Simulation summary

The reaction Zr(THF)* + THF(g) → Zr(THF)2* at the added Zr atom (originally bonded to 6 F) on β-ZrF4(100) with one added ZrF4 unit (1.54 nm² cell) was studied in HSE06-D3(BJ)//r2SCAN+rVV10 (remark: not checked against measurements; a state may be metastable), where its energy change on ligand uptake equals -1.29 eV. the gas-phase oxidative addition Ir(hfac)(CO) + H2O → IrH(hfac)(OH)(CO) (hfac: hexafluoroacetylacetonate) was studied in transition-state theory with Eckart tunneling on PBE0-D3(BJ)//ωB97X-D3(BJ) (remark: the same calculation in ωB97M-V missed its lab check on rates; overstated, as the saddle lies below the reactants; may be far slower at low pressure), where its common logarithm of the high-pressure limiting rate coefficient in cm³ molecule⁻¹ s⁻¹ at 100 °C equals -9.3, its common logarithm of the high-pressure limiting rate coefficient in cm³ molecule⁻¹ s⁻¹ at 200 °C equals -9.3, its common logarithm of the high-pressure limiting rate coefficient in cm³ molecule⁻¹ s⁻¹ at 300 °C equals -9.5 and its common logarithm of the high-pressure limiting rate coefficient in cm³ molecule⁻¹ s⁻¹ at 400 °C equals -9.8. Within transition-state theory with Eckart tunneling on CCSD(T)//ωB97X-D3(BJ), the gas-phase ligand exchange SiH2Br2 + AlH3 → SiH3Br + AlH2Br (remark: not checked against measurements; overstated, as the saddle lies below the reactants; its basis overbinds saddles with such heavy atoms, so the barrier is probably too low) is found to have a common logarithm of the high-pressure limiting rate coefficient in cm³ molecule⁻¹ s⁻¹ at 100 °C of -14.3, a common logarithm of the high-pressure limiting rate coefficient in cm³ molecule⁻¹ s⁻¹ at 200 °C of -14.1, a common logarithm of the high-pressure limiting rate coefficient in cm³ molecule⁻¹ s⁻¹ at 300 °C of -13.9 and a common logarithm of the high-pressure limiting rate coefficient in cm³ molecule⁻¹ s⁻¹ at 400 °C of -13.8. Interstitial Hf in wurtzite beryllia [No. 186] (in the lowest-lying minimum on its diffusion path) was studied in PBEsol (remark: a rival form or path lies close; not checked against measurements), where its relaxation volume in charge state +2 with the Fermi level at the valence band maximum equals 24.6 Å³ and its relaxation volume at charge +2, Fermi level at the bottom of the conduction band equals 40.0 Å³. Within optB88-vdW on rev-vdW-DF2 geometries, an ordered monolayer of the thiol C11H22S (R-SH → RS* + H*, R = undec-10-enyl, H* on a surface anion) on uncoated GaN(10-10) substrate (surface density 3.04 molecules per nm², 1 in each cell) (remark: this kind of calculation missed its lab check; such changes were mostly too negative) is found to have a surface-dipole contribution to the work function change on coating (vacuum-level step, no band bending) of 0.00 eV. Within r2SCAN-D4/SMD//B3LYP-D4, the attack of the HO2⁻ anion on the Si-N bond of the silicon nitride model cluster Si(NHSiH3)2(OH)-NHSiH3 in aqueous solution, cleaving it with the O-O bond of the anion preserved (3 additional explicit H₂O, etchant at 1 mol L⁻¹, associative reaction path) (remark: this method missed its lab check) is found to have a free energy of the pre-reaction complex with respect to the isolated reactants at 25 °C of -13.1 kJ mol⁻¹, a relative Gibbs energy of TS1 (Si-O formation, 25 °C, separated reactants taken as zero) of 29.4 kJ mol⁻¹, a G(first intermediate, adduct) − G(separated reactants) at 25 °C of 19.1 kJ mol⁻¹, a ΔG of TS2 vs. separated reactants (H transfer, 25 °C) of 33.8 kJ mol⁻¹, a Gibbs free energy of the second intermediate (adduct) relative to the separated reactants at 25 °C of 27.6 kJ mol⁻¹ and a Gibbs free energy of the third intermediate (adduct) relative to the separated reactants at 25 °C of 25.5 kJ mol⁻¹. A self-supporting film (orientation (001), thickness 1.05 nm) of orthorhombic dinickel silicide [No. 62] (18 atomic planes, Ni termination top and bottom, bulk-truncated d12(Ni–Si) = 0.64 Å, 300 K, I ∥ [100]) was studied in PBEsol on rescaled r2SCAN geometries (remark: not checked against measurements), where its Sharvin conductance per unit width with EF shifted by -0.2 eV equals 5.72 G₀/nm, its Sharvin conductance per unit width with EF shifted by -0.1 eV equals 6.84 G₀/nm, its Sharvin conductance per unit width with EF shifted by +0.1 eV equals 6.64 G₀/nm and its Sharvin conductance per unit width with EF shifted by +0.2 eV equals 6.81 G₀/nm. Within r2SCAN+rVV10, the reaction Hf-O + H2S → Hf-SH + H-O of one molecule with one Hf-O bond in HfO2 in non-crystalline form (at one 2.08 Å bond picked for a low transition state and for a low product, with the attacked Hf bonded to 6 O, and the leaving O to 3 Hf at angles of 106° and 147° to the bond, in the product) (remark: a learned potential made the glass; other bonds change too; the attacked bond doesn't fully break) is found to have a q_Bader(attacked Hf) of 2.61 e, a q_Bader(leaving O) of -1.35 e, a QTAIM charge of the molecule's S atom of -0.63 e and a net Bader charge on the transferring H of 0.64 e. Within r2SCAN+rVV10//rev-vdW-DF2, the reaction 4 TiCpCl3(g) + 2 SiH4(g) → TiSi2(s) + 3 TiCl4(g) + 26/3 C2H2(g) + 8/3 CH4(g) (remark: this method missed its lab check, putting depositions too far uphill) is found to have an E_elec(products) − E_elec(reactants) of 19.10 eV, a Gibbs reaction energy at 200 °C, all gases at 1 bar each of 12.25 eV, a Gibbs reaction energy at 300 °C, all gases at 1 bar each of 10.91 eV and a Gibbs reaction energy at 400 °C, all gases at 1 bar each of 9.57 eV. Within PBEsol on r2SCAN geometries, the recoil ejection of ZnBr from the surface of initially bare amorphous InGaZnO4, with O replaced by 2 Br at 0.9 per nm² (outward-normal kick to the whole ZnBr group incl. shared ligands, 2 Zn-O, 1 Zn-Br and 1 Br-Zn bonds to the surface, Zn 1.53 Å below the highest atom, 1.16 nm² cell, 0 K) (remark: not checked against measurements; a learned potential made the glass) is found to have a ΔE for removal of neutral ZnBr to infinity (all atoms frozen) of 6.41 eV. Within transition-state theory on PBEsol, one adsorbed zirconium atom at a step with a triangular microfacet (B type) on the (0001) surface of titanium (remark: the same calculation in r2SCAN+rVV10 missed its lab check on barriers; the prefactor is assumed, and may be tenfold off) is found to have an exchange rate per path for step descent at 25 °C of 1.3e+06 s⁻¹, an exchange rate per path for step descent at 100 °C of 2e+07 s⁻¹, an exchange rate per path for step descent at 250 °C of 4.5e+08 s⁻¹ and an exchange rate per path for step descent at 400 °C of 2.5e+09 s⁻¹. A Zn atom (bonded to 4 O; 3.50 Å from the defect) at interstitial H (charge -1; as a hydroxyl; nearest metals Ga at 2.5 Å, In at 2.7 Å, In at 3.0 Å, Ga at 3.1 Å and Zn at 3.1 Å) in a-In–Ga–Zn–O with cation ratio In:Ga:Zn = 1:2:1 was studied in r2SCAN (remark: not checked against measurements; a learned potential made the glass; it may ionize in a larger cell; metals trap two of the electrons, and in HSE06 such forms are almost never as stable as charge +1; without the cell's charged background, about 0.2 eV higher per unit of positive charge; with the core hole its sign may differ), where its Zn 1s binding energy shift in the initial-state approximation, relative to the Zn mean in the pristine film equals 0.01 eV and its initial-state chemical shift of the Zn 1s XPS binding energy from the same atom's defect-free value equals 0.01 eV. The nearest metal to an H on metal at an O vacancy holding one H (charge -1; with two electrons trapped on metals) in amorphous indium zinc oxide with an atomic In:Zn ratio of 2:1 was studied in HSE06 on r2SCAN geometries (remark: such values missed their lab check; a learned potential made the glass; most sites may ionize in a larger cell; some sites aren't minima in HSE06; some sites include a lasting rearrangement of the glass; most sites are probably less stable than at charge +1), where its ⁶⁷Zn QCC magnitude (C_Q), avg. of 8 sites where the metal is Zn equals 19.4 MHz, its smallest magnitude of C_Q = e²qQ/h for ⁶⁷Zn among 8 sites where the species is Zn equals 9.7 MHz, its maximum magnitude of the ⁶⁷Zn quadrupolar coupling constant C_Q over 8 sites where that atom is Zn equals 31.5 MHz and its 1σ scatter of absolute ⁶⁷Zn C_Q values over 8 sites occupied by Zn equals 6.8 MHz. the reaction Al(CH3)3* → Al(CH3)2* + CH3* on Al/Ni-terminated NiAl(110) precovered with 3.0 (EtCp) per nm² (1.64 nm² surface supercell) was studied in harmonic transition-state theory on r2SCAN+rVV10//rev-vdW-DF2 (remark: the same calculation in rev-vdW-DF2 missed its lab check on clean surfaces' barriers; the saddle has no imaginary mode on a rigid slab; the layer rearranges into a higher form than its reference, and a lower one may exist), where its log10 of the site-normalized backward rate constant in s⁻¹ at unit coverages, 300 °C equals 8.2. Si on C's site near the interface of nitrided SiO2 on the polar faces of 4H-SiC (3.1 Å into the 4H-SiC from interface 2, the C face, (000-1), of 4H-SiC against nitrided SiO2, at a site bonded to 4 Si) was studied in HISS (remark: one site in one model; a metastable level in HSE06; not converged with the cell's size; a broken-symmetry spin state; the same calculation in HSE06 missed its lab check), where its (+2/+1) charge transition level above the VBM of 4H-SiC equals 0.30 eV. Within RPBE on r2SCAN geometries, Nb diffusion via vacancies in cubic ruthenium monosilicide [No. 221] (occupying the Si lattice site, associated with a missing Si atom) (remark: not checked against measurements; may not be converged with the cell's size) is found to have a solute–vacancy binding enthalpy at 0 K (positive when the pair is bound) of 0.35 eV. Within harmonic transition-state theory on RPBE//rev-vdW-DF2, the reaction Ir(acac)3* → Ir(CH3C(O)CC(CH3)O)(acac)2* + H* on Ir(111) precovered with 11.2 Al per nm² (1.61 nm² cell, acac: acetylacetonate) (remark: the surface itself rearranges; the layer rearranges into a higher form than its reference, and a lower one may exist; the search may have missed a lower arrangement of the layer; may be too fast, as any rise to the separated fragments isn't counted) is found to have a log10 of the reactive sticking probability at 300 °C of -25.1. gaseous PbS (name: lead monosulfide) was studied in binary-encounter-Bethe (BEB) theory on Hartree-Fock orbitals with an ωB97M-V threshold (remark: this method missed its lab check; too low, as an outer core shell is left out), where its maximum total EI cross section equals 9.34 Å². Within optB88-vdW//rev-vdW-DF2, the reaction Ta(CH3)3Cl2(g) + 35/4 SiH2Cl2(g) → TaSi2(s) + 15/4 SiCl4(g) + 3 SiH3CH3(g) + 2 H2(g) + 9/2 HCl(g) (remark: this method missed its lab check, putting depositions too far uphill) is found to have an E_elec(products) − E_elec(reactants) of 0.92 eV, a Gibbs reaction energy at 200 °C, all gases at 1 bar each of -0.42 eV, a Gibbs reaction energy at 300 °C, all gases at 1 bar each of -0.67 eV and a Gibbs reaction energy at 400 °C, all gases at 1 bar each of -0.93 eV. Ir migration by the vacancy mechanism in Ni2Al3 [P-3m1] (on Ni's site, paired with a vacancy of Ni) was studied in optB86b-vdW on r2SCAN geometries (remark: not checked against measurements; activation energies built on it missed their lab check), where its Em in the (001) plane equals 3.00 eV, its upper-bound activation energy for migration in three dimensions equals 3.05 eV and its E_saddle,max (solute hops) − E_min (solute–vacancy pair) equals 3.05 eV. Interstitial Cr in tetragonal Al2SbAs [No. 115] (alloy with ordered site occupancies) was studied in DD-RSH-CAM (remark: a lower state may be missing; a charge may not be stable; a further charge may be stable; this method missed its lab check), where its highest thermodynamically stable charge state equals 2 e. Within rev-vdW-DF2, the band of the bend of CH bonded to two C and Hf (the 6th highest in wavenumber of 7 such; one mode per cell) at the reacting site after the step O-H* + Hf(MeCp)2Me(OMe) → O-Hf(MeCp)Me(OMe)* + MeCpH on Q³ α-cristobalite SiO2(101) surface (4.9 SiOH nm⁻²) (1.6 nm² supercell) (remark: such values missed their lab check in r2SCAN+rVV10; the product may have lower forms) is found to have a ν̃_harm of 840 1/cm. Within transition-state theory on r2SCAN+rVV10, the etch step CF4(g) → CF3 (on 1 Ag) + F (on 3 Ag) (CF4 breaking its C-F bond) on adsorbate-free Ag(111) (surface unit cell of 1.15 nm²) (remark: not checked against measurements) is found to have a log10 of the gas-surface reaction rate per open site in s⁻¹ at 1 Torr and 25 °C, gas phase as the initial state of -25.5, a log10 of the gas-surface reaction rate per open site in s⁻¹ at 1 Torr and 250 °C, gas phase as the initial state of -12.7, a log10 of the gas-surface reaction rate per open site in s⁻¹ at 1 Torr and 600 °C, gas phase as the initial state of -5.6, a log10(k/s⁻¹) from the adsorbed state at 25 °C of -18.7 and a log10(k/s⁻¹) from the adsorbed state at 250 °C of -4.8. Within rev-vdW-DF2, the reaction CoCp(CO)2* → CoCp(CO)* + CO* on Si-terminated CoSi2(111) precovered with 6.1 I per nm² (1.49 nm² cell) (remark: this method missed its lab check on clean surfaces' barriers; the layer rearranges into a higher form than its reference, and a lower one may exist; the search may have missed a lower arrangement of the layer; it binds differently on the clean surface) is found to have a change in transition-state energy from the clean surface, with both energies relative to the gas of 1.28 eV. Within optB88-vdW//rev-vdW-DF2, the reaction of adsorbed MoI2 with adsorbed H to form adsorbed MoI and adsorbed HI on the Si-terminated (110) facet of Mo5Si3 (remark: the same calculation in rev-vdW-DF2 missed its lab check; the path's real top is probably higher; only an estimate, as no saddle converged) is found to have an activation energy Ea (reference: reactants adsorbed separately) of 2.71 eV. one vanadium atom on an unsupported 1T-phase HfSe2 monolayer with one selenium vacancy on the upper side (deposited from above, final relaxed position) was studied in r2SCAN+rVV10, where its Bader effective charge of V, positive for electron loss equals 0.44 e, its Hirshfeld magnetic moment of V equals 3.15 Bohr magnetons, its total magnetization equals 3 Bohr magnetons, its nearest-neighbor V–Se distance equals 2.62 Å and its nearest-neighbor V–Hf distance equals 2.90 Å. The N–vacancy complex (N_O–V_Ga) in monoclinic gallia (with the Ga site 4-coordinated by O (⟨d⟩ = 1.84 Å) and the O site 3-coordinated by Ga (⟨d⟩ = 1.87 Å), net spin moment 0 μ_B at q = +2, 1 μ_B at q = +1) was studied in HSE06 (remark: one charge is never the lowest (negative U); the same atoms are lower as another defect; it has rearranged away from the named sites; such barriers missed their lab check, and real ones can be far lower), where its height of the crossing point above the initial-state minimum in the configuration coordinate diagram, electron capture at q = +2 equals 0.00 eV and its activation barrier for capture of an electron at charge +2, Marcus model equals 0.00 eV. Within HSE06 on r2SCAN geometries, an O atom (bonded to 2 In and 2 Zn at 1.89 to 2.58 Å) in amorphous indium zinc oxide with an atomic In:Zn ratio of 1:1 (undefected host, quenched structure no. 7) (remark: such values missed their lab check; a learned potential made the glass; the sign means little, as η is near 1) is found to have an oxygen-17 quadrupolar coupling C_Q of -2.33 MHz. Random substitution of tungsten by tantalum in cubic tungsten [No. 229] (defect-to-lattice-site ratio 6.0:100) was studied in PBEsol, where its minimum Ta–Ta nearest-neighbor distance equals 2.75 Å, its minimum interatomic distance r_min for Ta-W pairs equals 2.71 Å and its minimum W–W nearest-neighbor distance equals 2.69 Å. Si3H8* → SiH3SiH2SiH2* + H* on CoSi(100) (Co/Si-terminated) with 2.6 nm⁻² of preadsorbed acetylacetonate (1.56 nm² cell, acac: acetylacetonate) was studied in rev-vdW-DF2, where its dTS(Si-H), breaking bond equals 2.57 Å, its imaginary frequency of the transition state (magnitude, rigid slab) equals 433 1/cm, its net Bader charge on the adsorbate in the activated complex equals -0.08 e and its zero-point energy correction to the forward activation energy equals -0.06 eV. Within PBEsol, an isolated Ir atom adsorbed on the basal plane of single-layer 1T-HfSe2 (remark: the same calculation in r2SCAN+rVV10 missed its lab check on barriers) is found to have an Ea for hopping along the fast-diffusion direction of 0.621 eV. An H atom (of a hydroxyl; nearest O at 0.969 and 2.29 Å; its O has Zn at 2.06 Å (which has 4 O), In at 2.28 Å (6 O), In at 2.32 Å (5 O)) at interstitial H (charge -1; as a hydroxyl; nearest metals Zn at 2.4 Å, In at 2.6 Å, In at 2.7 Å, In at 3.0 Å and In at 3.3 Å) in a-In–Ga–Zn–O with cation ratio In:Ga:Zn = 4:1:1 was studied in LAK on r2SCAN geometries (remark: such values missed their lab check, which had only other elements; a learned potential made the glass; metals trap two of the electrons, and in HSE06 such forms are almost never as stable as charge +1; includes a lasting rearrangement of the glass), where its C_Q(²H) equals 0.293 MHz and its electric field gradient asymmetry parameter equals 0.04.